Calculated properties

Task: estimate the revPBE result for the (001) facet of diiron arsenide (Fe<sub>2</sub>As) in P4/nmm, tetragonal (11.6 Å slab).
Answer: vacuum work function 3.75 eV